Simulation summary

With rev-vdW-DF2, we obtain for the elementary step CH₂CHCC* + * → CHCHCC* + H* on Mo(111) a breaking C-H bond distance at the TS of 1.72 Å, a TS imaginary mode frequency with a frozen slab (absolute value) of 675 cm^-1, a net Bader charge of the adsorbate at the transition state of -2.17 e and a ΔE_ZPE‡ for the forward reaction of -0.13 eV.

Calculations on the reaction Ir(EtCp)(chd)* → Ir(cyclo[C(CHCH3)CHCHCHCH])(chd)* + H* on Ir(111) precovered with 7.4 O per nm² (1.61 nm² cell, chd: 1,3-cyclohexadiene) with rev-vdW-DF2 (remark: the barrier may be too high, as the path starts above the reactants' lowest state) yield a breaking C-H bond distance at the TS of 1.85 Å, a TS imaginary mode frequency with a frozen slab (absolute value) of 184 cm^-1, a net Bader charge of the adsorbate at the transition state of 0.46 e and a ΔE_ZPE‡ for the forward reaction of -0.16 eV.

Calculations on the reaction acac* + O* → CH3C(O)CHC(CH2)O* + OH* on Ru(0001) (acac: acetylacetonate) with rev-vdW-DF2 yield a breaking C-H bond distance at the TS of 1.44 Å, a H–O distance in the transition state, forming bond of 1.39 Å, a TS imaginary mode frequency with a frozen slab (absolute value) of 1444 cm^-1, a net Bader charge of the adsorbate at the transition state of -1.52 e and a ΔE_ZPE‡ for the forward reaction of -0.20 eV.

With rev-vdW-DF2, we obtain for the elementary step OCHCHCO* + * → OCCHCO* + H* on Co(0001) a breaking C-H bond distance at the TS of 1.54 Å, a TS imaginary mode frequency with a frozen slab (absolute value) of 733 cm^-1, a net Bader charge of the adsorbate at the transition state of -1.22 e and a ΔE_ZPE‡ for the forward reaction of -0.16 eV.

Calculations on CH₂CHCH₂O* + O* → CH₂CHCHO* + OH* on Rh(111) with rev-vdW-DF2 yield a breaking C-H bond distance at the TS of 1.49 Å, a H–O distance in the transition state, forming bond of 1.41 Å, a TS imaginary mode frequency with a frozen slab (absolute value) of 1375 cm^-1, a net Bader charge of the adsorbate at the transition state of -0.97 e and a ΔE_ZPE‡ for the forward reaction of -0.19 eV.

With rev-vdW-DF2, we obtain for the reaction Cu(dmap)2* → Cu(CH3N(CH3)CH2C(CH3)O)(dmap)* + H* on Cu(111) (dmap: 1-dimethylamino-2-propoxide) a breaking C-H bond distance at the TS of 1.72 Å, a TS imaginary mode frequency with a frozen slab (absolute value) of 614 cm^-1, a net Bader charge of the adsorbate at the transition state of -0.35 e and a ΔE_ZPE‡ for the forward reaction of -0.19 eV.

Calculations on surface decomposition of CH₃NH₂* to CH₂NH₂* + H* on the Si termination of tetragonal-phase WSi₂(112) with rev-vdW-DF2 yield a breaking C-H bond distance at the TS of 2.38 Å, a TS imaginary mode frequency with a frozen slab (absolute value) of 58 cm^-1, a net Bader charge of the adsorbate at the transition state of -0.14 e and a ΔE_ZPE‡ for the forward reaction of -0.20 eV.

With rev-vdW-DF2, we obtain for the reaction Ir(acac)* → Ir(CH3C(O)CHC(CH2)O)* + H* on Si-terminated IrSi(011) (axes b < a < c) (acac: acetylacetonate) a breaking C-H bond distance at the TS of 1.66 Å, a TS imaginary mode frequency with a frozen slab (absolute value) of 378 cm^-1, a net Bader charge of the adsorbate at the transition state of -1.49 e and a ΔE_ZPE‡ for the forward reaction of -0.15 eV.